Computed values

1. interstitial O in a heterostructure of monoclinic HfO2(001) between Ti3AlC(001) electrodes, 7.5×10¹³ defects/cm² in monoclinic HfO2, 4.7 Å from the electrode's outermost atomic layer at interface 1: HSE06 (remark: one site in one model; the defect moves or rebonds away from this site; the charge is unsure; run without spin) defect charge state q at the Fermi level of the electrode -2 e